compound	case	theory	remark	A_iso(⁶⁹Ga) [MHz]	⁶⁹Ga anisotropic hyperfine parameter b (A∥ = a + 2b) [MHz]
wurtzite GaN	F–F defect pair (F(i)–F(i)), charge -1, spin 1/2, about Cs symmetry, nucleus: Ga with 4 N at 1.96 to 1.97 Å, 2.46 Å from the atom with the most spin	HSE	the isotropic part lacks core polarization	-85.0	2.49